Computed values

Crystal  Case  Method  Remark  Vertical emission energy if radiative (hole capture at charge -1) [eV]  Vertical photoionization energy (hole release from charge 0) [eV]
baddeleyite-type HfO2  point defect Bi_Hf, net spin 1 μB at charge 0 and 0 μB at charge -1  DD-r²SCAN  one charge is never the lowest (negative U); the host also self-traps holes; such values missed their lab check  1.46  3.39